- (11-20) Zr6Ti12O surface (R-3m), d_slab = 9.0 Å: PBEsol surface energy 1.95 J/m²
- scotlandite (lead sulphite), (010) slab, d_slab = 10.6 Å: r2SCAN surface energy 0.41 J/m²
- (10-11) SrPtO3 surface (R-3), d_slab = 9.2 Å: BLYP (remark: doubtful: it includes the strain energy of another functional's geometry) surface energy 0.85 J/m²
- HgZn4Se2Te3 (R3m), (11-20) surface, 6.3 Å film: AM05 (remark: doubtful: it includes the strain energy of another functional's geometry) surface energy 0.28 J/m²
- (101) VMo4GeSi2 surface (I4/mcm), d_slab = 6.5 Å: BLYP (remark: doubtful: it includes the strain energy of another functional's geometry) surface energy 1.46 J/m²
- (100) Co3Al2B2 surface (Cmmm), d_slab = 5.8 Å: r2SCAN (remark: doubtful: it includes the strain energy of another functional's geometry) surface energy 2.73 J/m²
- Sc2RuIr (Fm-3m), (110) surface, 6.7 Å film: LDA (remark: doubtful: it includes the strain energy of another functional's geometry) surface energy 2.39 J/m²
- pilsenite (Bi4Te3), (11-20) slab, d_slab = 11.2 Å: PBEsol surface energy 0.50 J/m²